Computed values

r2SCAN run on WRuRhPt (space group Pmmm, #47) finished: plasma energy ħω_p = 5.32 eV, vF,rms = 4.44 ×10⁵ m/s, bulk resistivity × electron mean free path = 8.67 ×10⁻¹⁶ Ω m², lowest free-carrier plasma energy = 5.13 eV, Drude plasma energy (maximum over directions) = 5.56 eV, product of bulk resistivity and mean free path (ρ0λ) along the optimal axis = 8.61 ×10⁻¹⁶ Ω m²
r2SCAN run on Gd₂Ti₄O₁₁ (space group C2/c, #15) finished: logarithmic volume derivative of the magnetic moment = 0.02, bulk modulus −V(∂P/∂V) = 148 GPa
r2SCAN run on Ca₂Cu₂ZrS₅ (space group C2/m, #12) finished: Pugh's ductility index (B/G) = 1.97, longitudinal elastic wave velocity (vl) = 5.20 km s⁻¹, speed of sound (transverse waves) = 2.86 km s⁻¹, average sound speed v_avg = 3.19 km s⁻¹, characteristic Debye temperature Θ = 353 K, κL,min = 0.84 W m⁻¹ K⁻¹
r2SCAN run on TiSnO₄ (space group I4̄m2, #119) finished: electron effective mass m* = 1.10 m0
r2SCAN run on Sc2Ga3Si2 (space group C2/m) finished: G-modulus = 63.9 GPa, Young's modulus of elasticity = 156 GPa, lateral contraction ratio ν = 0.22, crystal density = 4.96 g/cm^3, bulk modulus −V(∂P/∂V) = 91.9 GPa, universal elastic anisotropy index = 0.17
r²SCAN+U run on CaU₂O₆ (space group Immm, #71) finished: electron effective mass m* = 2.00 m0
r2SCAN run on EuCo₂Ga₃ (space group Cmcm, #63) finished: logarithmic volume derivative of the magnetic moment = 0.43, bulk modulus −V(∂P/∂V) = 92.4 GPa
r²SCAN+U run on ZnCrP₂O₇ (space group P1̄, #2) finished: magnetic moment = 0.00 μ_B/atom
r2SCAN run on CaNiCu (space group Imma) finished: R at λ = 450 nm = 56 %, R at λ = 550 nm = 59 %, R at λ = 633 nm = 63 %, R at λ = 650 nm = 64 %
r2SCAN run on FeCoNiPt (space group Pmmm, #47) finished: interband contribution to ε2 at 0.5 eV = 28, interband contribution to ε2 at 0.75 eV = 18, interband contribution to ε2 at 1 eV = 21, interband contribution to ε2 at 1.25 eV = 33, interband contribution to ε2 at 1.5 eV = 35, interband contribution to ε2 at 2 eV = 32
HSE06 run on KTiSnCl₆ (space group C2/c, #15) finished: calculated energy band gap = 2.51 eV
r2SCAN run on Y4IrSi3 (space group Pmm2) finished: resistivity–mean free path product along the worst axis = 51.3 ×10⁻¹⁶ Ω m², transport spin polarisation = 13 %